Calculated properties

Task: estimate the r2SCAN molecular dynamics result for one impact of a neutral 50 eV Ar atom on hydroxylated monoclinic HfO2(-111), with 2.3 terminal OH and 2.3 bridging OH per nm², after 3.1 exchanges per nm² of OH for Cl (incident along the normal, aimed at a point 0.1 Å from the highest Hf atom, on a line that passes 1.87 Å from O at the top and 0.10 Å from Hf 1.0 Å below the top, slab at 0 K) (remark: not checked against measurements; the pseudopotentials make the closest collision's repulsion too high; one trajectory, not a mean).
Answer: exit angle of the reflected Ar (from the normal) 19 degrees and scattering angle of the reflected Ar (from its incident direction) 161 degrees

Q: What does r2SCAN molecular dynamics give for one impact of a neutral 15 eV Ar atom on amorphous SiO2 with 4.1 nm⁻² Si-CH3 (incident along the normal, aimed at a point 0.1 Å from the highest Si atom, on a line that passes 1.28 Å from H 1.7 Å above the top and 1.40 Å from C 0.8 Å above the top, slab at 0 K) (remark: not checked against measurements; one trajectory, not a mean; a learned potential made the glass)?
A: The exit angle of the reflected Ar (from the normal) is 35 degrees and the scattering angle of the reflected Ar (from its incident direction) is 145 degrees.